Q: What does phonons at Γ and the response to a field (r2SCAN) give for AgCu2TaTe4 (P-42m) (temperature: 600, bands: hse06, carriers: electrons, doping: 19)?
A: The static permittivity, as AMSET was given it is 8.1 and the polar phonon's effective energy is 15 meV.

Q: What does phonons at Γ and the response to a field (r2SCAN) give for K2PbUO6 (Fm-3m) (temperature: 900, bands: hse06, carriers: electrons, doping: 19)?
A: The static permittivity, as AMSET was given it is 16.3 and the polar phonon's effective energy is 57 meV.

Task: estimate the phonons at Γ and the response to a field (r2SCAN) result for La3Au3Bi4 (I-43d) (temperature: 900, bands: hse06, carriers: holes, doping: 19).
Answer: static permittivity, as AMSET was given it 35.2 and polar phonon's effective energy 12 meV

Task: estimate the phonons at Γ and the response to a field (r2SCAN+rVV10) result for CuCdAuSiTe4 (I-4) (temperature: 600, bands: hse06, carriers: electrons, doping: 19).
Answer: static permittivity, as AMSET was given it 15.4 and polar phonon's effective energy 12 meV